Calculated properties

Calculations on the O atom (of those within 4 Å) whose 1s level changes most at an O vacancy (charge 0) in non-crystalline InGaZnO4 formed by cooling at 3 kelvin per picosecond with r2SCAN with a full core hole (remark: such values missed their lab check; a learned potential made the glass; some sites include a lasting rearrangement of the glass) yield a first-moment (centroid) shift ΔE of the O K-edge absorption versus the same atom in the defect-free host, mean for 16 sites of -0.07 eV, a first-moment (centroid) shift ΔE of the O K-edge absorption versus the same atom in the defect-free host, lowest of 16 sites of -0.39 eV, an O K-edge absorption centroid shift relative to the same atom without the defect, maximum over 16 sites of 0.39 eV, a 1σ spread in the O K-edge centroid shift across 16 sites of 0.24 eV, a ⟨ΔE_centroid⟩ (O K-edge XAS, same atom with defect minus without, mean over the 3 sites bonded to 2 Ga and 2 Zn) of -0.26 eV and a shift of the centroid of the O K-edge absorption (relative to the same atom without the defect, mean over the 5 sites where it's bonded to 1 In, 1 Ga and 1 Zn) of -0.06 eV.